PBEsol gives TiNi2P2 (I4/mmm) a bulk modulus of 196 GPa.